Computed values

Compound	Space group	Method	Compression modulus [GPa]
Re$_{2}$Zr	R-3m	r²SCAN	265